DFT results

Crystal	Space group	Case	Method	Remark	Result
Cu (copper)	#225	Ar interstitial migration, at rest Ar takes a site of Cu and pushes that atom out, under 1 bar of Ar, as if the solution stayed dilute and no compound formed	r2SCAN + harmonic transition-state theory	not checked against measurements; the small cell strains the interstitial, raising its energy; the small cell strains the saddle, raising its energy; reaching this path from the most stable site may cost more	log10 permeability in atoms/(m·s) at 100 °C -114.4; log10 permeability in atoms/(m·s) at 400 °C -56.2; log10 permeability in atoms/(m·s) at 800 °C -29.2
TiN	Fm-3m	I migration by the interstitial mechanism, at rest I takes a site of N and pushes that atom out, under 1 bar of I2, as if the solution stayed dilute and no compound formed	RPBE + harmonic transition-state theory on rescaled r2SCAN geometries and vibrations	not checked against measurements; the small cell strains the interstitial, raising its energy; the small cell strains the saddle, raising its energy; a lower path may have been missed	log10 permeability in atoms/(m·s) at 100 °C -222.0; log10 permeability in atoms/(m·s) at 400 °C -115.3; log10 permeability in atoms/(m·s) at 800 °C -65.7
CoAl (cobalt aluminide)	#221	Cl interstitial migration, under 1 bar of Cl2, as if the solution stayed dilute and no compound formed	RPBE + harmonic transition-state theory on rescaled r2SCAN geometries and vibrations	not checked against measurements; run without spin, though r2SCAN would give the crystal moments; the small cell strains the interstitial, raising its energy; the small cell strains the saddle, raising its energy	log10 permeability in atoms/(m·s) at 100 °C -81.5; log10 permeability in atoms/(m·s) at 400 °C -37.3; log10 permeability in atoms/(m·s) at 800 °C -16.8
PtAl2	Fm-3m	Cl migration by the interstitial mechanism, under 1 bar each of HCl and H2, as if the solution stayed dilute and no compound formed	r2SCAN+rVV10 + harmonic transition-state theory on rescaled r2SCAN geometries and vibrations	not checked against measurements; a lower, broken-up form of the interstitial isn't counted; an unconverged hop may be higher; the barrier differs much at the rougher settings that chose the path	log10 permeability in atoms/(m·s) at 100 °C -29.5; log10 permeability in atoms/(m·s) at 400 °C -8.4; log10 permeability in atoms/(m·s) at 800 °C 1.5
Pd2Si (palladium silicide)	#189	N interstitial migration, in the fastest direction, along [001], under 1 bar each of NH3 and H2, as if the solution stayed dilute and no compound formed	r2SCAN + harmonic transition-state theory	not checked against measurements; one saddle of the network is mostly a move of host atoms, with an assumed prefactor	log10 permeability in atoms/(m·s) at 100 °C -26.6; log10 permeability in atoms/(m·s) at 400 °C -4.3; log10 permeability in atoms/(m·s) at 800 °C 6.2
W (tungsten)	#229	N interstitial migration, under 1 bar of N2, as if the solution stayed dilute and no compound formed	r2SCAN + harmonic transition-state theory	this method missed its lab check on diffusivities	log10 permeability in atoms/(m·s) at 100 °C -13.8; log10 permeability in atoms/(m·s) at 400 °C 0.3; log10 permeability in atoms/(m·s) at 800 °C 7.0
Al3Sc (scandium trialuminide)	#221	N interstitial migration, under 1 bar each of NH3 and H2, as if the solution stayed dilute and no compound formed	r2SCAN + harmonic transition-state theory	not checked against measurements; beyond the dilute limit, so only a formal value	log10 permeability in atoms/(m·s) at 100 °C 8.9; log10 permeability in atoms/(m·s) at 400 °C 15.5; log10 permeability in atoms/(m·s) at 800 °C 18.7
CuAl2 (copper dialuminide)	#140	F interstitial migration, in the fastest direction, along [001], under 1 bar each of HF and H2, as if the solution stayed dilute and no compound formed	r2SCAN + harmonic transition-state theory	not checked against measurements	log10 permeability in atoms/(m·s) at 800 °C 18.5
Ta (tantalum)	#229	O interstitial migration, under 1 bar each of H2O and H2, as if the solution stayed dilute and no compound formed	RPBE + harmonic transition-state theory on rescaled r2SCAN geometries and vibrations	the same calculation in r2SCAN missed its lab check on diffusivities; beyond the dilute limit, so only a formal value	log10 permeability in atoms/(m·s) at 100 °C 23.1; log10 permeability in atoms/(m·s) at 400 °C 21.9; log10 permeability in atoms/(m·s) at 800 °C 21.5
TiSi2	Cmcm	F migration by the interstitial mechanism, in the fastest direction, along [001], under 1 bar of F2, as if the solution stayed dilute and no compound formed	r2SCAN+rVV10 + harmonic transition-state theory on rescaled r2SCAN geometries and vibrations	not checked against measurements	log10 permeability in atoms/(m·s) at 100 °C 7.5; log10 permeability in atoms/(m·s) at 400 °C 12.1; log10 permeability in atoms/(m·s) at 800 °C 14.3
WSi2 (tungsten disilicide)	#139	B interstitial migration, in the fastest direction, along [001], under 1 bar each of B2H6 and H2, as if the solution stayed dilute and no compound formed	RPBE + harmonic transition-state theory on rescaled r2SCAN geometries and vibrations	not checked against measurements	log10 permeability in atoms/(m·s) at 100 °C -30.1; log10 permeability in atoms/(m·s) at 400 °C -4.3; log10 permeability in atoms/(m·s) at 800 °C 7.8
MoC (molybdenum monocarbide)	#187	H interstitial migration, no tunneling, in the fastest direction, along [001], under 1 bar of H2, as if the solution stayed dilute and no compound formed	RPBE + harmonic transition-state theory on rescaled r2SCAN geometries and vibrations	not checked against measurements; the barrier along one axis is at rougher settings; one hop wasn't confirmed by a DFT saddle, so a barrier may be higher	log10 permeability in atoms/(m·s) at 100 °C 3.7; log10 permeability in atoms/(m·s) at 400 °C 10.8; log10 permeability in atoms/(m·s) at 800 °C 14.1
Ti (titanium)	#194	F interstitial migration, in the fastest direction, nearly isotropic, under 1 bar each of HF and H2, as if the solution stayed dilute and no compound formed	PBEsol + harmonic transition-state theory on rescaled r2SCAN geometries and vibrations	not checked against measurements; beyond the dilute limit, so only a formal value	log10 permeability in atoms/(m·s) at 100 °C 10.1; log10 permeability in atoms/(m·s) at 400 °C 13.9; log10 permeability in atoms/(m·s) at 800 °C 15.7
Pt	Fm-3m	Cl migration by the interstitial mechanism, under 1 bar of Cl2, as if the solution stayed dilute and no compound formed	RPBE + harmonic transition-state theory on rescaled r2SCAN geometries and vibrations	not checked against measurements; run without spin, though r2SCAN would give the crystal moments; the small cell strains the interstitial, raising its energy; the small cell strains the saddle, raising its energy	log10 permeability in atoms/(m·s) at 100 °C -66.5; log10 permeability in atoms/(m·s) at 400 °C -29.0; log10 permeability in atoms/(m·s) at 800 °C -11.5
Co (cobalt)	#194	O interstitial migration, ferromagnetic, in the fastest direction, nearly isotropic, under 1 bar of O2, as if the solution stayed dilute and no compound formed	PBEsol + harmonic transition-state theory on rescaled RPBE geometries and vibrations	the same calculation in RPBE missed its lab check on diffusivities	log10 permeability in atoms/(m·s) at 100 °C 5.5; log10 permeability in atoms/(m·s) at 400 °C 11.1; log10 permeability in atoms/(m·s) at 800 °C 13.7
Ir (iridium)	#225	S interstitial migration, under 1 bar each of H2S and H2, as if the solution stayed dilute and no compound formed	r2SCAN + harmonic transition-state theory	not checked against measurements; the small cell strains the interstitial, raising its energy; the small cell strains the saddle, raising its energy	log10 permeability in atoms/(m·s) at 100 °C -76.7; log10 permeability in atoms/(m·s) at 400 °C -33.8; log10 permeability in atoms/(m·s) at 800 °C -13.8
Ni (nickel)	#225	H interstitial migration, ferromagnetic, no tunneling, under 1 bar of H2, as if the solution stayed dilute and no compound formed	r2SCAN + harmonic transition-state theory on rescaled RPBE geometries and vibrations	the same calculation in RPBE missed its lab check on activation energies; this functional tends to overestimate metals' moments	log10 permeability in atoms/(m·s) at 100 °C 10.6; log10 permeability in atoms/(m·s) at 400 °C 14.6; log10 permeability in atoms/(m·s) at 800 °C 16.4
Al (aluminum)	#225	H interstitial migration, no tunneling, under 1 bar of H2, as if the solution stayed dilute and no compound formed	r2SCAN+rVV10 + harmonic transition-state theory on rescaled r2SCAN geometries and vibrations	the same calculation in r2SCAN missed its lab check on activation energies	log10 permeability in atoms/(m·s) at 100 °C 5.8; log10 permeability in atoms/(m·s) at 400 °C 11.9; log10 permeability in atoms/(m·s) at 800 °C 14.8
Rh (rhodium)	#225	H interstitial migration, no tunneling, under 1 bar of H2, as if the solution stayed dilute and no compound formed	r2SCAN+rVV10 + harmonic transition-state theory on rescaled r2SCAN geometries and vibrations	the same calculation in r2SCAN missed its lab check on activation energies	log10 permeability in atoms/(m·s) at 100 °C 10.3; log10 permeability in atoms/(m·s) at 400 °C 14.3; log10 permeability in atoms/(m·s) at 800 °C 16.2
VC (vanadium carbide)	#225	H interstitial migration, no tunneling, under 1 bar of H2, as if the solution stayed dilute and no compound formed	r2SCAN + harmonic transition-state theory	not checked against measurements; run without spin, though r2SCAN would give the crystal moments	log10 permeability in atoms/(m·s) at 100 °C -8.2; log10 permeability in atoms/(m·s) at 400 °C 4.2; log10 permeability in atoms/(m·s) at 800 °C 10.0
AuAl2 (purple plague)	#225	Cl interstitial migration, under 1 bar each of HCl and H2, as if the solution stayed dilute and no compound formed	r2SCAN + harmonic transition-state theory	not checked against measurements; the barrier differs much at the rougher settings that chose the path; reaching this path from the most stable site may cost more	log10 permeability in atoms/(m·s) at 100 °C -30.4; log10 permeability in atoms/(m·s) at 400 °C -9.0; log10 permeability in atoms/(m·s) at 800 °C 0.9
Ta2N (ditantalum nitride)	#162	Cl interstitial migration, at rest Cl takes a site of N and pushes that atom out, in the fastest direction, within the (001) plane, under 1 bar of Cl2, as if the solution stayed dilute and no compound formed	RPBE + harmonic transition-state theory on rescaled r2SCAN geometries and vibrations	not checked against measurements; the lowest interstitial has a host atom off its site, which may take a high barrier to reach; the small cell strains the saddle, raising its energy; reaching this path from the most stable site may cost more	log10 permeability in atoms/(m·s) at 100 °C -67.9; log10 permeability in atoms/(m·s) at 400 °C -30.2; log10 permeability in atoms/(m·s) at 800 °C -12.7
Mo (molybdenum)	#229	C interstitial migration, under 1 bar each of CH4 and H2, as if the solution stayed dilute and no compound formed	PBEsol + harmonic transition-state theory on rescaled r2SCAN geometries and vibrations	the same calculation in r2SCAN missed its lab check on diffusivities	log10 permeability in atoms/(m·s) at 100 °C -20.9; log10 permeability in atoms/(m·s) at 400 °C 0.8; log10 permeability in atoms/(m·s) at 800 °C 11.1
V (vanadium)	#229	O interstitial migration, under 1 bar each of H2O and H2, as if the solution stayed dilute and no compound formed	PBEsol + harmonic transition-state theory on rescaled r2SCAN geometries and vibrations	the same calculation in r2SCAN missed its lab check on diffusivities; run without spin, though r2SCAN would give the crystal moments; beyond the dilute limit, so only a formal value	log10 permeability in atoms/(m·s) at 100 °C 31.4; log10 permeability in atoms/(m·s) at 400 °C 26.5; log10 permeability in atoms/(m·s) at 800 °C 24.4